Calculated properties

formula & symmetry & system & theory & remark & result \\
\hline
4H-SiC & - & vanadium at the silicon position complexed with chlorine at the carbon position, 4H polytype, charge +3, spin 1/2, on the quasi-cubic site of C and the quasi-cubic site of Si, about Cs symmetry, nucleus: C with 4 Si at 1.85 to 1.89 Å, 3.96 Å from the atom with the most spin, mean of 2 alike & HSE06 hybrid DFT & - & ¹³C hyperfine A-tensor eigenvalue closest to zero 5.98 MHz; middle principal component of the carbon-13 HFC tensor (ordered by magnitude) 6.13 MHz; ¹³C hyperfine principal value Azz (largest in magnitude) 9.28 MHz; core polarisation term of the ¹³C isotropic HFCC -0.78 MHz \\
aqueous-phase reaction of H₃PO₄ with Cd(OH)(SeH)(H₂O)₂ to form P(O)(OH)₂(OCd(OH)(H₂O)₂) and SeH₂ & - & 1 M undissociated species in pure water, implicit solvent only & r2SCAN-D4/SMD//B3LYP-D4 & checked against only a few measurements & reaction Gibbs energy ΔrG at 25 °C 9.0 kJ mol⁻¹ \\
rhombohedral Bi₂Se₃ & - & point defect As_Se, 6c site, 3 bismuth neighbours, average distance 2.85 Å, chemical potentials fixed at the pure-element values & r2SCAN+rVV10 with HSE06 band edges & not checked against measurements & defect formation energy with EF halfway between the VBM and CBM 1.24 eV; equilibrium charge state for a mid-gap Fermi level -1 e \\
tetragonal Os₂Al₃ & No. 139 & unsupported 3.09-nm-thick nanosheet with (101) faces, made, 51-layer slab, Al-terminated on both sides, outermost Al–Al interlayer spacing 0.59 Å before relaxation, transport along [010] at 300 K & RPBE on rescaled r2SCAN geometries & not checked against measurements; functionals differ widely on its moments & ballistic conductance per unit width 19.4 G₀/nm; Sharvin conductance per unit area 0.479 ×10¹⁵ S/m²; specific ballistic conductance (G/A) divided by its bulk value 0.893; fraction of bulk conductivity at the same constant scattering time 0.695; majority-spin fraction of the ballistic conductance 50 % \\
[Au(C₅H₇O₂)(OH)]⁻(aq) & - & linear, singlet, ligand bound by 1 C; ligand, in any protonation state: acetylacetonate & B3LYP-D4/C-PCM with no outer waters & - & O–H bond length of the H with the most positive partial charge 0.969 Å; zero point energy EZP 321.4 kJ mol⁻¹; gold coordination number (CN) 2 \\
atomic H on Cp-precovered Ir(111) (1.2 Cp/nm²) & - & simulation cell of 1.61 nm² in the surface plane & rev-vdW-DF2 & - & minimum adsorbate–surface H–Ir distance 1.60 Å \\
clean W(110) surface & - & C atom (bonded to H and 2 C, and to W of the surface; C-C 1.44 to 1.45 Å, C-surface W 2.52 Å; one of 2 alike) of intact adsorbed benzaldehyde, adsorbed at a surface density of 0.88 × 10¹⁴ per cm² & r2SCAN ΔSCF on r2SCAN+rVV10 geometries & not checked against measurements & core-level C 1s binding-energy shift (relative to C bonded to H and 2 C in gaseous benzaldehyde, a mean over 2 such atoms, after adding the adsorbate-free surface's work function) -1.08 eV; initial-state part of the C 1s shift (relative to C bonded to H and 2 C in gaseous benzaldehyde, a mean over 2 such atoms, after adding the adsorbate-free surface's work function) 1.75 eV; final-state (screening) part of the C 1s shift (relative to C bonded to H and 2 C in gaseous benzaldehyde, a mean over 2 such atoms, after adding the adsorbate-free surface's work function) -2.83 eV \\
the reaction Ni(acac)2* → Ni(acac)* + acac* on Ni/Si-terminated NiSi(010) (axes b < a < c) & - & acac: acetylacetonate & rev-vdW-DF2 & the surface itself rearranges; the barrier may be far too high, as the path may not begin at the reactant's lowest pose & d(Ni–O) at the transition state for the bond being cleaved 2.62 Å; magnitude of the imaginary frequency at the transition state in the rigid-slab approximation 17 cm⁻¹; q_Bader(ads) at the TS -1.48 e; E_ZPE(TS) − E_ZPE(IS) 0.01 eV \\
(101̄0) face of AlN with all outermost Al singly NH₂-terminated and all outermost N singly H-terminated & - & reaction N-AlMeCl* + N → N-AlCl(CH2)* + NH (hydrogen abstraction by a radical; following N-H* + AlMe2Cl → N-AlMeCl* + CH4; the grafted Al is bonded to one N and one NH2 of the surface), periodic cell with a 0.93 nm² cross section & r2SCAN+rVV10 & - & ΔE_ZPE of reaction, separated products minus separated reactants -0.17 eV \\
GaN & - & Ge_Ga–Cd_Ga complex, q = +1, S = 1/2, approximately C1 symmetry & PBEsol on HSE06 geometries & - & integrated spin density summed over all Cd sites 0.04 electrons; integrated spin density summed over all Ga sites 0.00 electrons; integrated spin density summed over all Ge sites 0.00 electrons; integrated spin density summed over all N sites 0.96 electrons \\
BiSbTe3 & P2/m & interstitial Ag, an ordered alloy & HSE06 + a hydrogenic model with r2SCAN's band mass & an unsure finite-size correction; a lower state may be missing; spin-orbit coupling matters here, and is left out; less sure for a partly filled d or f shell; this method missed its lab check & donor level (+/0) above Ev 0.63 eV; donor level (+/0) below Ec 0.00 eV \\
monoclinic InGaZnO₄ & No. 10 & Li_Zn–Li_Zn complex, ordered-cation model, N↑ − N↓ equivalent to 1 μB at q = +1 and 0 μB at q = 0 & HISS & such barriers missed their lab check, and real ones can be far lower & classical e⁻ capture barrier (CCD curve crossing, q_initial = +1) 0.65 eV \\
In-Ga-Zn oxide (amorphous, 1:3:6 metal atomic ratio) & - & Ga atom (bonded to 4 O; 2.55 Å from the defect) at interstitial H (charge -1; as H on metal; nearest metals Zn at 1.6 Å, Zn at 1.8 Å, Ga at 2.5 Å, Zn at 3.1 Å and In at 3.2 Å) & HSE06 on r2SCAN geometries & such values missed their lab check; a learned potential made the glass; usually not the lowest form at this charge & ⁷¹Ga quadrupole coupling constant (C_Q) -20.7 MHz \\
the reaction Al(CH3CH(CH2)CH3)Cl2* → AlCl2* + CH3CH(CH2)CH3* on Al/Ru-terminated RuAl(110) & - & - & r2SCAN+rVV10//rev-vdW-DF2 & this method puts whole depositions too far uphill; the slab's lower magnetic state isn't used & reaction energy at infinite separation of the adsorbed species 0.02 eV \\
HfO₂:Sn (6.25 cat%) in the monoclinic P21/c phase & - & Hf₃₀Sn₂O₆₄ SQS supercell, one configuration, matched to the polar phase's (111) plane at -2% biaxial strain, own lowest-energy orientation & DFT-LDA & not checked against measurements; the monoclinic phase is strongly distorted & energy difference from the polar Pca2_1 film, E − E_film(Pca2_1) 11.6 meV per formula unit \\
TiN(111)–orthorhombic Hf₀.₅Zr₀.₅O₂–TiN(111) sandwich structure with its oxygen content raised by 5.6 atoms/nm² & - & N atom (bonded to 6 Ti at 2.13 to 2.14 Å; 3.0 Å from the defect's centre; 3.5 Å into the electrode from the electrode's outer plane that the polarization points away from) at an N vacancy (1.1 Å into the electrode from the electrode's outer plane that the polarization points towards) in a stack & PBEsol ΔSCF on r2SCAN geometries & atoms' shifts narrowly missed their lab check; one small model of the interface; the oxide has a head-to-head domain wall & N 1s core-level shift relative to the same atom in the defect-free structure 0.08 eV; ΔEB^initial(N 1s) vs. the same atom without the defect 0.07 eV; contribution of final-state screening to the nitrogen 1s XPS shift compared with the same atom without the defect 0.01 eV \\
orthorhombic Sb₂S₃ & - & point defect Fᵢ, μi = μi(pure element) for every species & r2SCAN+rVV10 with HSE06 band edges & a lower state may be missing; not checked against measurements & defect formation energy with EF halfway between the VBM and CBM -2.66 eV; equilibrium charge state for a mid-gap Fermi level -1 e \\
Ru(0001), with a full layer of H in fcc hollows & - & reacted SiH2(NEt2)2 (turned into C8H23N2Si (with H from the slab, on Ru)), coverage 0.63 per nm² & r2SCAN on r2SCAN+rVV10 geometries & other products may be lower & Φ_(surface+adsorbate) 3.45 eV \\
cubic Rh & No. 225 & adsorbed F* on the (111) facet, stepped (332) slab, no reconstruction, step type: B (close-packed, triangular microfacet), terrace width: 12.3 Å, coverage: 1 F per 8.0 Å of step, site: step, bonded neighbors: 1 edge Rh & DFT (PBEsol) & - & vertical distance above the unrelaxed step edge 1.59 Å; lateral distance from the unrelaxed step edge (positive towards the lower terrace) 0.90 Å; minimum F-Rh distance 1.91 Å \\
O vacancy in the near-interface region of SiO₂ on strained Si₀.₇₅Ge₀.₂₅(001) (matched to Si) & - & 5.7 Å into the amorphous SiO2 from interface 1, total charge 0, reaction: Si-Si + a free H atom → Si• + H-Si, or a bridge of H & r2SCAN+rVV10 & one path at one site in one model; the start is hardly a minimum; not checked against measurements & reactant-state energy relative to the neutral site and a H atom in vacuum -0.16 eV \\
cubic ordered Mg₀.₁₂₅Zn₀.₈₇₅Se & No. 216 & point defect Pd_Mg, chemically ordered alloy & r2SCAN with HSE06 band edges & less sure for a partly filled d or f shell; the host's gap may be too narrow & donor level (+/0) above Ev 0.67 eV; donor level (+/0) below Ec 1.83 eV; acceptor level (0/-) above Ev 1.55 eV; acceptor level (0/-) below Ec 0.95 eV \\
aniline adsorbed on β-Si3N4(0001) with 6.0 Si-H and 6.0 NH per nm² & - & coverage 0.67 per nm², intact & HSE06-D3//r2SCAN+rVV10 & not checked against measurements & adsorption energy E_ads (negative = exothermic) -0.75 eV \\
thermal-mode ALD Co on Co(0001) (precursor: Co(CH₂CHCH₂)(CO)₃, co-reactant: N₂O) & - & doses: 10 Pa for 2 s then 100 Pa for 10 s, with 5 s purges & a mean-field microkinetic model on RPBE//rev-vdW-DF2 (worse than guessing on published processes) & this model missed its lab check; the model has no sink for the precursor's carbon, so any that stays limits growth; saturation is unsure, as dense layers rebuild the surface; self-limited growth, with solid C favoured & net GPC (Co, 400 °C) 0.87 atoms/nm² \\
aqueous oxidation of the Si-P bond of Si(OH)3-PH2 (a cluster model of phosphorus-doped silicon) by HO2⁻ & - & +3 explicit H₂O, c(etchant) = 1 mol/L, stepwise oxidation, alternative to the most favorable path found & r2SCAN-D4/SMD//B3LYP-D4 & this method missed its lab check & free energy of activation ΔG_act (25 °C, max. rise from reactants or any prior minimum) 40.9 kJ mol⁻¹ \\
bare Mo(110) & - & N atom (bonded to 2 C and Ta, and to Mo of the surface; one of 2 alike) of intact adsorbed Ta(NtBu)(NEt2)3, coverage 0.65 per nm² & r2SCAN ΔSCF on r2SCAN+rVV10 geometries & not checked against measurements & core-level N 1s binding-energy shift (relative to N bonded to 2 C and Ta in gaseous Ta(NtBu)(NEt2)3, after adding the adsorbate-free surface's work function) 0.02 eV; initial-state part of the N 1s shift (relative to N bonded to 2 C and Ta in gaseous Ta(NtBu)(NEt2)3, after adding the adsorbate-free surface's work function) 2.08 eV; final-state (screening) part of the N 1s shift (relative to N bonded to 2 C and Ta in gaseous Ta(NtBu)(NEt2)3, after adding the adsorbate-free surface's work function) -2.06 eV \\
unsupported 6-cation-layer HfO₂ (101) slab cleaved from the tetragonal P42/nmc phase & - & indexed on a 3.6 × 3.6 × 5.2 Å cell, with 2 H2O taken up on each face, doped with 2 N for O and 1 O vacancy per 45 Å² cell, dopants in the outermost cation layer at the face with the lower vacuum level before doping & PBEsol on r2SCAN+rVV10 geometries & not checked against measurements; the doped film is only metastable & ΔE_sol (reactant NH₃, product H₂O) 1.392 eV per N \\
amorphous gallium-zinc oxide (1:2 Ga:Zn) & - & Zn atom (neighbours O at 1.94, 2.03, 2.04 and 2.47 Å; H at 1.60 Å; nearest metal Zn at 2.92 Å; 1.6 Å from the defect) at interstitial H (charge -1; as H on metal; nearest metals Zn at 1.6 Å, Zn at 2.0 Å, Zn at 2.4 Å, Ga at 2.5 Å and Ga at 2.9 Å) & LAK ΔSCF on r2SCAN geometries & not checked against measurements; a learned potential made the glass; usually not the lowest form at this charge; includes a lasting rearrangement of the glass; without the cell's charged background, about 0.2 eV higher per unit of positive charge & Zn 2p chemical shift in binding energy, referenced to the average of all Zn sites in the defect-free film -0.12 eV \\
In-Ga-Zn oxide (amorphous, 3:2:1 metal atomic ratio) & - & Zn atom (bonded to 4 O; to 5 O without the defect; 3.66 Å from the defect) at an O vacancy holding one H (charge +1; as H on metal; the missing O was bonded to 1 In, 2 Ga and 1 Zn; nearest metals Ga at 1.8 Å, In at 2.0 Å, Ga at 2.6 Å, Zn at 3.1 Å and Ga at 3.2 Å) & HSE06 on r2SCAN geometries & such values missed their lab check; a learned potential made the glass & C_Q(⁶⁷Zn) 16.7 MHz \\
Si & - & In_Si–In_Si complex, total magnetic moment 0 μB for q = 0 and 1 μB for q = -1 & HSE06 hybrid DFT & - & configuration coordinate displacement ΔQ for the 0/-1 transition 2.16 amu^½ Å; maximum atomic displacement between charge states 0 and -1 0.13 Å \\
amorphous indium-gallium oxide (1:2 In:Ga) & - & O vacancy with one H 2.4 Å away (charge 0; as H on metal; the missing O was bonded to 2 In and 1 Ga; the metals nearest to the vacant site are Ga at 1.7 Å, In at 2.0 Å, In at 2.6 Å, In at 3.1 Å and Ga at 3.5 Å) & HSE06 on r2SCAN geometries & not checked against measurements; a learned potential made the glass; this form is never the stable one in HSE06 & RMS field spread σB of the whole In, Ga and H EPR hyperfine pattern about its center of gravity 134.4 mT; root-mean-square width of the entire electron spin resonance spectrum arising from indium, gallium and hydrogen hyperfine interactions (neglecting the nucleus that broadens it most) 19.0 mT; spin participation ratio (as a fraction of a cell of about 180 atoms) 0.024 \\
clean InAs(001) β2(2×4) & - & reaction Si2H6(g) → SiH3* + SiH3* (dissociative adsorption; SiH3 goes to the In atom and SiH3 to the As atom) at a threefold atom at the trench's edge and the dimer atom that it bears (bare In and bare As), 2.96 nm² slab cell & r2SCAN+rVV10 & this method missed its lab check on barriers & energy barrier measured from the adsorbed state 1.52 eV; TS energy vs. separated reactants 0.95 eV; overall energy barrier (largest rise from any state to a later one) 1.52 eV \\
amorphous In-Ga-Zn oxide (In:Ga:Zn = 3:1:1) & - & O atom (neighbours Ga at 1.81 Å (which has 4 O), Zn at 1.99 Å (4 O), In at 2.17 Å (5 O); 2.47 Å from the defect) at an O vacancy (charge +2; the missing O was bonded to 2 In, 1 Ga and 1 Zn; nearest metals Zn at 2.3 Å, In at 2.5 Å, In at 2.7 Å, Ga at 2.9 Å and In at 3.1 Å), 1 eV broadening, energy scale calibrated to ZnO's measured peak & r2SCAN with a full core hole & not checked against measurements; a learned potential made the glass & X-ray absorption cross-section σ at O K-edge peak 1 of 4 0.95 Mb; maximum cross-section σ_max of O K-edge absorption peak 2 of 4 0.69 Mb; O K-edge XAS peak height (absolute cross section, 3rd of 4 peaks) 0.84 Mb; O K-edge NEXAFS peak height (absolute cross section, 4th of 4 peaks) 0.41 Mb \\